{"compound": "La2ScAlO6", "space_group": "No. 14", "system": "Sc_La center", "method": "r2SCAN with HSE06 band edges", "E_c − ε(−1/−2) [eV]": 0.26}
{"compound": "SrCa8Ir2", "space_group": "No. 12", "method": "r2SCAN meta-GGA", "electron count per formula unit in the interstitial region": 0.49}
{"compound": "HgAl2TeSe3", "space_group": "No. 1", "method": "r2SCAN+rVV10", "EFG tensor eigenvalue V_zz for Hg [×10²¹ V/m²]": -9.04, "asymmetry parameter η of the Hg EFG tensor": 0.42, "magnitude of C_Q(Hg) [MHz]": 84.6, "highest NQR transition frequency for Hg [MHz]": 43.5}
{"compound": "PdAuGa3", "space_group": "Immm", "system": "197Au Mössbauer spectrum", "method": "r2SCAN meta-GGA", "quadrupole splitting (QS) at the Au site [mm/s]": -0.68, "EFG tensor eigenvalue V_zz for Au [×10²¹ V/m²]": -6.08, "asymmetry parameter η of the Au EFG tensor": 0.61}
{"compound": "AlVMoO7", "space_group": "No. 62", "system": "hole-type charge carriers", "method": "HSE06 with spin–orbit coupling", "peak thermoelectric power factor per relaxation time at 600 K [×10¹⁰ W/(m K² s)]": 13, "peak thermoelectric power factor per relaxation time at 900 K [×10¹⁰ W/(m K² s)]": 16}
{"compound": "MgSc2S4(100) deposited on Ba2HfS4(001)", "method": "r2SCAN+rVV10 with HSE06 band edges", "remark": "this method missed its lab check", "VBM of MgSc2S4 relative to Ba2HfS4 [eV]": -0.18, "CBM of MgSc2S4 relative to Ba2HfS4 [eV]": 0.80}
{"compound": "Ca4TiN4", "space_group": "P-1", "system": "Nb on Ti's site, in the growth that favours it most", "method": "r2SCAN with HSE06 band edges", "remark": "further charges may be stable", "formation energy at the VBM for charge state +1 [eV]": -2.18}
{"compound": "La8CoRh2Au", "space_group": "No. 10", "system": "recoil-free γ-ray resonance absorption by gold-197", "method": "r2SCAN meta-GGA", "quadrupole splitting (QS) at the Au site [mm/s]": -2.90, "EFG tensor eigenvalue V_zz for Au [×10²¹ V/m²]": -24.2, "asymmetry parameter η of the Au EFG tensor": 0.91}
{"compound": "CaAuAl", "space_group": "P4/nmm", "system": "197Au Mössbauer spectrum", "method": "r2SCAN meta-GGA", "quadrupole splitting (QS) at the Au site [mm/s]": 0.35, "EFG tensor eigenvalue V_zz for Au [×10²¹ V/m²]": 3.26, "asymmetry parameter η of the Au EFG tensor": 0.00}
{"compound": "La2AgAu2", "space_group": "No. 127", "system": "recoil-free γ-ray resonance absorption by gold-197", "method": "r2SCAN meta-GGA", "quadrupole splitting (QS) at the Au site [mm/s]": 2.03, "EFG tensor eigenvalue V_zz for Au [×10²¹ V/m²]": 19.1, "asymmetry parameter η of the Au EFG tensor": 0.07}
{"compound": "Tl3CdMn2Cl9", "space_group": "No. 164", "method": "r2SCAN with spin–orbit coupling", "Mn orbital moment for magnetization along the c axis [μB]": 0.005, "Mn orbital magnetic moment (spin quantization axis along a) [μB]": 0.005}
{"compound": "Ce2(CN2)N2", "space_group": "No. 164", "system": "at 300 K", "method": "r2SCAN meta-GGA", "median lifetime of heat-carrying phonons along the direction of lowest thermal conductivity [ps]": 19}
{"compound": "Rb2U3IrO12", "space_group": "No. 166", "method": "r2SCAN meta-GGA", "magnitude of the spin contribution to the iridium magnetic moment in the presence of SOC [μB]": 0.09}
{"compound": "HfMnSb", "space_group": "Pnma", "method": "r2SCAN with spin–orbit coupling", "Mn orbital moment for magnetization along the b axis [μB]": 0.056, "Hf orbital moment for magnetization along the c axis [μB]": -0.015, "Mn orbital moment for magnetization along the c axis [μB]": 0.056}
{"compound": "Cs2CrSnCl6", "space_group": "No. 139", "method": "r2SCAN+U+rVV10", "calculated band-gap energy [eV]": 0.2}
{"compound": "SrZrGe2O7", "space_group": "C2", "method": "r2SCAN meta-GGA", "Sr root mean square displacement (1D RMSD) at 0 K [Å]": 0.043, "Zr root mean square displacement (1D RMSD) at 0 K [Å]": 0.033, "Ge root mean square displacement (1D RMSD) at 0 K [Å]": 0.035, "O root mean square displacement (1D RMSD) at 0 K [Å]": 0.059}
{"compound": "Hf4AuInC2", "space_group": "No. 187", "method": "r2SCAN meta-GGA", "EFG tensor eigenvalue V_zz for Au [×10²¹ V/m²]": -42.7, "asymmetry parameter η of the Au EFG tensor": 0.00, "magnitude of C_Q(Au) [MHz]": 565, "highest NQR transition frequency for Au [MHz]": 282}
{"compound": "Cu(NO3)2", "space_group": "No. 2", "method": "r2SCAN+rVV10", "Cu root mean square displacement (1D RMSD) at 0 K [Å]": 0.046, "N root mean square displacement (1D RMSD) at 0 K [Å]": 0.053, "O root mean square displacement (1D RMSD) at 0 K [Å]": 0.064}
{"compound": "FeCo6", "space_group": "No. 148", "method": "r2SCAN with spin–orbit coupling", "magnetocrystalline anisotropy constant [MJ/m³]": 0.072, "MAE [meV per magnetic atom]": 0.0050, "μ₀H_K [T]": 0.084, "hardness parameter κ": 0.14, "upper bound on (BH)_max [kJ/m³]": 139}
{"compound": "RbEuSb", "space_group": "No. 129", "method": "r2SCAN+U", "θ_CW [K]": -11}
{"compound": "Dy3FeGaS7", "space_group": "P63", "method": "r2SCAN shifted to the HSE06 gap", "long-wavelength refractive index": 2.43, "electronic contribution to the dielectric constant": 5.89, "refractive index n (λ = 589 nm)": 2.53, "long-wavelength Δn": 0.053, "Δn(589 nm)": 0.074, "E_onset (direct absorption, α = 1/μm) [eV]": 2.86}
{"compound": "TmAgSe2", "space_group": "No. 19", "method": "r2SCAN meta-GGA", "u_rms(Ag) along a at 298 K [Å]": 0.217, "b-axis RMS displacement of Ag at 298 K [Å]": 0.131, "rms thermal displacement of Ag atoms parallel to c at 298 K [Å]": 0.142, "u_rms(Tm) along a at 298 K [Å]": 0.092, "b-axis RMS displacement of Tm at 298 K [Å]": 0.103, "rms thermal displacement of Tm atoms parallel to c at 298 K [Å]": 0.096}
{"compound": "ScIrZn2", "space_group": "No. 139", "method": "r2SCAN meta-GGA", "EFG tensor eigenvalue V_zz for Ir [×10²¹ V/m²]": -1.58, "asymmetry parameter η of the Ir EFG tensor": 0.00}
{"compound": "MgFePd2", "space_group": "No. 123", "method": "r2SCAN with spin–orbit coupling", "magnetocrystalline anisotropy constant [MJ/m³]": -0.77, "MAE [meV per magnetic atom]": -0.28}